FeCo2Pt intermetallic in I4/mmm, no. 139
functional: DFT-r2SCAN
unscreened plasma energy of free electrons: 6.31 eV
least unscreened plasma energy over polarisations: 6.09 eV
plasmonic quality −ε1/ε2 at 633 nm: 0.37
sunlight absorbed by an opaque piece: 32 %
daylight through a 10 nm film: 18 %
width of hyperbolic range: 0.00 eV

lanthanum bismuth oxide LaBi5O9 in Cm, no. 8
functional: DFT-r2SCAN
electrons per atom (filled shells, Bi 6p): 1.4
band centre from the valence band top (filled shells, Bi 6p): -3.77 eV
electrons per atom (filled shells, O 2p): 4.9
band centre from the valence band top (filled shells, O 2p): -2.64 eV

La4CuZnRh2O12 in P-1
functional: r2SCAN+U
electrons per atom (filled shells, Zn 3d): 9.9
band centre from the valence band top (filled shells, Zn 3d): -5.54 eV
electrons per atom (filled shells, Rh 4d): 7.0
band centre from the valence band top (filled shells, Rh 4d): -3.31 eV
electrons per atom (filled shells, O 2p): 4.9
band centre from the valence band top (filled shells, O 2p): -3.17 eV

cesium silver chromium oxide Cs3AgCr2O8 in P-3m1, no. 164
functional: DFT-r2SCAN
nearest neighbours (Cr–O): 1.62 Å
nearest neighbours (Ag–O): 2.51 Å
nearest neighbours (Cs–O): 2.99 Å